PH3 adsorbed on bare cubic TaN(100), distorted, coverage 0.65 per nm², intact | rev-vdW-DF2 (remark: the thin slab distorts; the surface is metastable, as it has a lower form) | shortest bond from adsorbate P to surface Ta 2.58 Å